First-principles data

CdZn6Se7 (space group R3m) was studied in r2SCAN meta-GGA (remark: without LO-TO splitting), where its highest zone-center phonon equals 244 cm⁻¹.